Calculated properties

Compound; Space group; System; Method; Specific surface energy [J/m^2]
Zr9O2N4; P-3c1; (10-12) surface; PBEsol; 2.1